First-principles data

Calculations on Cu6Zn3Ga [P2_1/m] with r²SCAN yield a net spin moment of 0.0 μB/atom.
With OFR2, we obtain for Ta3Ge [P4_2/n] a net spin moment of 0.0 μB/atom.
With HSE06+D3, we obtain for ordered Hg0.75Cd0.25Se [Pmn2_1] a net spin moment of 0.0 μB/atom.
As measured, Ti2FeRu2Rh3B2 (P4/mbm) has a saturation moment per atom of 0.22 μB (5 K, at 7 T). With r²SCAN, we obtain for Ti2FeRu2Rh3B2 [Pbam] (remark: the magnetic order is undecided) a net spin moment of 0.4 μB/atom.
With r2SCAN+rVV10, we obtain for GdThSb2 [R-3m] a net spin moment of 0.0 μB/atom.
Calculations on Mn5Si3O12 [C2/c] with r²SCAN (remark: the magnetic order is undecided) yield a net spin moment of 1.1 μB/atom.
With r²SCAN, we obtain for Ca2Ni2Cu [Immm] a net spin moment of 0.0 μB/atom.
With r2SCAN+rVV10, we obtain for DyBiBr6 [C2] (remark: 4f moments left out) a net spin moment of 0.0 μB/atom.
With r²SCAN, we obtain for KTl(CN)4 [I4_1/a] a net spin moment of 0.0 μB/atom.
Calculations on cotunnite (PbCl2) [Pnma] with r2SCAN+rVV10 yield a net spin moment of 0.0 μB/atom.
Calculations on PbIBr2 [C2/m] with optB86b-vdW yield a net spin moment of 0.0 μB/atom.
Calculations on HfTi2O6 [C2/m] with r2SCAN+U yield a net spin moment of 0.0 μB/atom.
Calculations on Sc6Rh5 [Immm] with r²SCAN yield a net spin moment of 0.0 μB/atom.
Calculations on Fe7Ti3O15 [R-3] with r²SCAN (remark: the magnetic order is undecided) yield a net spin moment of 0.5 μB/atom.
With r²SCAN, we obtain for TaMn [Pm-3m] a net spin moment of 0.0 μB/atom.
Calculations on CaAs [P-62m] with r2SCAN+rVV10 yield a net spin moment of 0.0 μB/atom.